First-principles data

Crystal	Theory	Remark	Result
interface between CuZn(110) and FeSi-structured CoSi(001)	r2SCAN+rVV10	-	reversible work per unit area to separate the interface into two free surfaces 2.88 J m⁻²; min(W_sep, 2γ_metal) 2.88 J m⁻²; contact angle 39 deg; interfacial spacing d 1.81 Å
CuAl(10-1)/cubic ZnS(110) junction	r2SCAN+rVV10	this method failed a lab check: work of separation	work per unit area to separate the interface into two free surfaces 0.96 J m⁻²
MoIr/InGaAs2(001) interface	r2SCAN meta-GGA	-	γ_int 1.37 J m⁻²
2D heterostructure ZrNCl/SbI3	r2SCAN+rVV10 with HSE06 band edges	-	CBO (ZrNCl − SbI3) -0.490 eV
Ir2Si on Si(001), with segregated Hf	r2SCAN meta-GGA	-	γ_int -0.43 J m⁻²
InAs–InxGa1−xSb (x = 0.0625) heterointerface on a (001) InAs substrate	HSE06 + SOC	-	CBO (In0.0625Ga0.9375Sb − InAs) 0.842 eV; VBO (InAs − In0.0625Ga0.9375Sb) -0.626 eV; calculated E_g(InAs) 0.300 eV; calculated E_g(In0.0625Ga0.9375Sb) 0.516 eV
ScNi2(111)/hexagonal C(0001) junction	r2SCAN+rVV10	-	work per unit area to separate the interface into two free surfaces 1.24 J m⁻²; smallest cross-interface atomic separation 2.17 Å; contact potential difference Φ(ScNi2) − Φ(C) -0.51 eV
interface between Cr(110) and rhombohedral trifluoride-structured AlF3(01−12)	r2SCAN+rVV10 with HSE06 band edges	-	Schottky barrier to the conduction band 2.97 eV